The (100) surface of ullmannite-type PdSbS (P213) was studied in RPBE, where its H adsorption energy (RPBE) equals 0.26 eV. Within r²SCAN, the (111) surface of Sr2ErMoO6 (P21/c) is found to have a surface energy of 1.13 J/m^2. Within r2SCAN, calibrated, LiSnTe₂ (C2/c) (element: Sn) is found to have a δ_IS(¹¹⁹Sn) of 2.71 mm/s. Within r2SCAN, with faces that a learned potential relaxed and DFT didn't, MnRu₄Ga₃ (I4/mmm) (face: (1 0 0)) is found to have a formation energy of a 5 nm nanoparticle from MLIP-relaxed slabs (no DFT relaxation) of -0.070 eV/atom. Ta₄NbW₄ (I4/mmm) was studied in r²SCAN, where its mean atomic volume equals 16.9 Å3/atom. SbTe₂ (P-3m1) was studied in r2SCAN+rVV10, where its exfoliation energy normalised by in-plane area equals 23.9 meV/Å^2 and its exfoliation energy excluding the vdW contribution equals 6.2 meV/Å^2. Within r²SCAN, a (0001) slab of Sc₁₈Mo₂O₃₀(SO₆) (P-3) is found to have a surface energy of 0.79 J/m^2. BaSiO3 (R-3m) was studied in r²SCAN, where its ε_∞ equals 3.66, its lowest optical phonon frequency at Γ equals 111 cm^-1 and its frequency of the highest optical mode at the Γ point (LO–TO splitting included) equals 813 cm^-1. Within GGA-PBEsol, Zr₅CN₄ (R-3m) is found to have a mean atomic volume of 12.0 Å3/atom. ruthenium diselenide (RuSe₂) (Pa-3) was studied in r2SCAN+rVV10, where its G equals 106 GPa and its modulus of elasticity in tension equals 259 GPa. AgCuHgSnSe₄ (I-4) was studied in r2SCAN+rVV10, where its mean atomic volume equals 25.9 Å3/atom. Within r²SCAN, interstitial Cu (Cuᵢ) in ilmenite-type lithium metaniobate (R-3) is found to have a binding energy of a single interstitial Cu atom of -2.96 eV, a V(host + one Cu atom) − V(host) of 17.3 Å3 and a M_tot(host cell + one Cu atom) − M_tot(host cell) of 1 μ_B.